DFT results

1. TaNb3Ru intermetallic [Cm, No. 8]: RPA@r²SCAN energy of mixing from Nb4Ru and Ta4Ru in the R-3m structure 12.81 meV/atom